Sc3Pd2Zn3Si (P-62m); optB88-vdW (remark: doubtful); DOS within ~0.2 eV of EF: 0.520 states/eV per atom